Computed values

formula  space group  case  method  remark  result
lanthanum-doped Hf₀.₅Zr₀.₅O₂ in the polar Pca2_1 phase, La on 6.25% of cation sites with compensating V_O on 1.56% of O sites  -  (111) layer under equibiaxial strain of +1%, one Hf₁₅Zr₁₅La₂O₆₃ special quasi-random cell, domain-wall-free polarization reversal through the tetragonal phase  LDA  not checked against measurements; the tetragonal structure is no minimum here, so the path may pass by others  activation barrier for ferroelectric switching 51.2 meV per formula unit; E_reversed − E_initial (dopants fixed in place) 35.4 meV per formula unit; Psp (half the switching charge along c) 47.6 μC cm⁻²
ruthenium monoaluminide (RuAl)  No. 221  free-standing (111) slab, 1.12 nm thick,, conduction along [101̄] at 300 K, ordered array of 6.5 nitrogen adatoms per nm² on the upper face of 13 atomic layers ending in aluminum on both sides  r2SCAN  not checked against measurements; the adsorbed layer is unstable against desorbing as molecules  ballistic conductance per unit width for a Fermi level shift of -0.2 eV 10.4 G₀/nm; ballistic conductance per unit width for a Fermi level shift of -0.1 eV 9.22 G₀/nm; ballistic conductance per unit width for a Fermi level shift of +0.1 eV 7.94 G₀/nm; ballistic conductance per unit width for a Fermi level shift of +0.2 eV 6.26 G₀/nm
surface reaction NH₃* + Cl* → NH₂* + HCl* on the Si-terminated CoSi₂(111) surface  -  -  harmonic transition-state theory on rev-vdW-DF2  this method missed its lab check on barriers  log10 of the site-normalized backward rate constant in s⁻¹ at unit coverages, 300 °C 9.7
ferroelectric orthorhombic zirconium(IV) oxide  -  interstitial Co atom  HSE06  a lower state may be missing; this method missed its lab check on levels  zero-phonon line for hole capture in charge state +1 2.88 eV; relaxation energy for hole capture in charge state +1 1.07 eV; ⟨ħω⟩ (h⁺ capture, initial q = +1) 62 meV; HR factor S, lower limit (h⁺ capture, charge state +1) 17.1; ΔEb (classical, nonradiative hole capture, q = +1) 0.76 eV; luminescence peak if a centre of charge +1 captures a hole radiatively 1.81 eV
an isolated pair of neutral Mg and Cs atoms  -  lowest electronic state found, head-on collision, by centre-of-mass energy  scalar-relativistic Hartree-Fock  not checked against measurements  minimum interatomic separation R_min in a collision at 1 eV 3.088 Å; minimum interatomic separation R_min in a collision at 3 eV 2.448 Å; minimum interatomic separation R_min in a collision at 10 eV 1.869 Å; minimum interatomic separation R_min in a collision at 30 eV 1.472 Å; minimum interatomic separation R_min in a collision at 100 eV 1.072 Å; minimum interatomic separation R_min in a collision at 300 eV 0.794 Å
interfacial Ti in the Rh(111)/Al₂O₃(0001) coincidence interface (alpha polymorph of Al₂O₃, Al-terminated)  -  preferred site, area per solute 0.75 nm², surface cell ratio 3:1, relative rotation 30°, residual Al₂O₃ strain -2.2% / -2.2%  r2SCAN  an idealized interface, with no sites tried inside the Al2O3; the host has moments that may be an artifact  shortest Ti–Rh interatomic distance involving the solute 2.60 Å; Voronoi cell volume of the Ti solute 13.3 Å^3
titanium disilicide (TiSi₂)  No. 70  Ni substituting for Si, lattice parameters ordered a < b < c  r2SCAN  not checked against measurements  relative formation energy of Ni (most stable site = 0) under extreme Ti-rich conditions, at which a native defect forms at no energy cost 0.00 eV; relative formation energy of Ni (most stable site = 0) under extreme Si-rich conditions, at which a native defect forms at no energy cost 3.66 eV; formation energy relative to the most stable Ni site, at the midpoint of the chemical potential range 0.92 eV
diamond (carbon)  -  lattice vacancy, charge +1, spin 1/2, about C2v symmetry, nucleus: C with 4 C at 1.50 to 1.56 Å, 1.5 Å from the atom with the most spin, mean of 4 alike  r2SCAN on HSE06 geometries  in a test radical the isotropic part was over 25% off the all-electron value  isotropic ¹³C hyperfine coupling constant -15.7 MHz; anisotropic ¹³C HFC A_aniso (A∥ = A_iso + 2A_aniso) 1.33 MHz
bare TiN(100) versus amorphous SiO₂ with 4.1 OH per nm²  -  initial uptake of (1-ethyl-1,4-cyclohexadiene)(ethylbenzene)ruthenium after the inhibitor butylphosphonic acid (100 Pa; a full layer wherever it stays), precursor pressure at the surface 10 Pa  transition-state theory on r2SCAN+rVV10 (no better than guessing on published processes)  this method missed its lab check on sticking probabilities; first steps on ideal surfaces, not a film's selectivity; one patch of a glass that a learned potential made; the reference surface relaxed to a lower form; the slab has a lower form; this approach missed its lab check on selectivity; uptake on SiO2 may be too low; uptake on TiN(100) may be too low  log₁₀ of the uptake-rate ratio of TiN(100) to SiO₂ at 150 °C -72.1; log₁₀ of the uptake-rate ratio of TiN(100) to SiO₂ at 250 °C -59.3; log₁₀ of the uptake-rate ratio of TiN(100) to SiO₂ at 350 °C -50.7
H-terminated Si(110) (one H per surface Si atom)  -  etch step (*Si)(*SiH)2SiH + CF2(g) → (*SiH)2SiH-CF2-*Si (CF2 inserting into the Si-Si back bond), cell area 1.25 nm²  HSE06-D3(BJ)//r2SCAN+rVV10 with a ωB97M-V cluster correction  not checked against measurements  pre-reaction adsorption energy (negative = favorable) -0.13 eV; relative energy of the product (separated reactants = 0) -1.13 eV
wurtzite GaN  P63mc  Ge on N's site, charge +1, spin 1, about C3v symmetry, nucleus: Ga with 3 N at 1.90 to 1.92 Å and 1 Ge at 2.35 Å, 2.35 Å from the atom with the most spin, mean of 3 alike  r2SCAN on HSE06 geometries  the isotropic part lacks core polarization; in a test radical the isotropic part was over 25% off the all-electron value  gallium-69 contact hyperfine constant 11.7 MHz; b(⁶⁹Ga) (axial hf term, A∥ = a + 2b) 26.0 MHz
layered Ruddlesden-Popper perovskite Sr₃Zr₂O₇  -  (001) film at 0% biaxial strain, space group Cmc21, the ideal Ruddlesden-Popper cell's axes a ≤ b  LDA  not checked against measurements  lattice parameter along the a axis 4.068 Å; unit cell parameter b 4.068 Å; length of lattice vector c 20.582 Å; V/f.u. 170.28 Å^3; average M–X–M angle between connected octahedra 155.8 degrees
polar o-phase (Pca21) HfO₂ (001) film with 7 layers of metal ions and vacuum on both sides  -  polar c axis, bare surfaces, positive and negative faces defined by the polarization before relaxation  r2SCAN+rVV10  not checked against measurements; the film left that phase as it relaxed, and what it became depends on the search  mean cation–anion bond length in cation layer 7 (numbered from the positively polarized face) 2.032 Å
bixbyite In2O3  Ia-3  P on O's site, charge +5, P relaxed off the site, like an interstitial beside a vacancy  r2SCAN  -  P off-site displacement Δr 1.54 Å
clean W(110)  -  reaction Hf(OtBu)4 → Hf(OtBu)3* + OtBu* (Hf(OtBu)4 = tetrakis(tert-butoxo)hafnium) at a full inhibitor layer of ethanol (bound by EtOH → C2H5O* + ½ H2; 6.7 per nm²), 1.48 nm² supercell, gas pressure 10 Pa  transition-state theory on rev-vdW-DF2//r2SCAN+rVV10  not checked against measurements; from a constrained structure, not a true saddle; the final products' energy is unknown; with estimated vibrations  log10 of the net rate per site in s⁻¹ at 150 °C, for this reaction in the absence of competing ones -85.8; log10 of the net rate per site in s⁻¹ at 250 °C, for this reaction in the absence of competing ones -70.8; log10 of the net rate per site in s⁻¹ at 350 °C, for this reaction in the absence of competing ones -60.6
the reaction RhF6* + SiH3* → RhF5* + SiH3F* on Si-terminated MnP-type RhSi(011) (axes b < a < c)  -  -  RPBE//rev-vdW-DF2  only an estimate, as no saddle converged  activation energy relative to the separately adsorbed reactants 0.56 eV